DFT results

r2SCAN gives BaCaSiO4 [#156] an enthalpy of formation of -3.25 eV per atom.